DFT results

amorphous InGaZnO4 (a-InGaZnO4), Zn atom (bonded to 4 O; 2.80 Å from the defect) at an O vacancy holding one H (charge +1; as H on metal; the missing O was bonded to 1 In and 3 Zn; nearest metals Zn at 1.9 Å, Zn at 2.0 Å, In at 2.0 Å, Zn at 2.8 Å and Zn at 3.3 Å) | r2SCAN (remark: not checked against measurements; a learned potential made the glass; includes a lasting rearrangement of the glass; without the cell's charged background, about 0.2 eV higher per unit of positive charge; with the core hole its sign may differ) | Zn 1s XPS binding energy shift (initial-state approximation) referenced to the mean of all Zn sites in the defect-free film 0.13 eV | defect-induced initial-state shift in the Zn 1s binding energy of the same atom 0.02 eV